Simulation summary

With r2SCAN, we obtain for AlN (P63mc) at a doping level of 1.3×10²¹ cm⁻³ (2.78% substitution of Al by Sc) (without spin-orbit coupling, periodic arrangement of neutral dopant atoms, undoped bulk r2SCAN cell dimensions) (remark: not checked against measurements) an avg. energy of the Sc d level in the CB (vs. VBM) of 5.53 eV, an E_bottom(Sc d level in CB) − EV of 5.19 eV, a maximum energy of the Sc d band within the conduction band (VBM = 0) of 6.20 eV, an occupancy of the Sc d level in the conduction band of 0.0 % and a fraction of the conduction-band Sc d level localized on Sc of 67 %.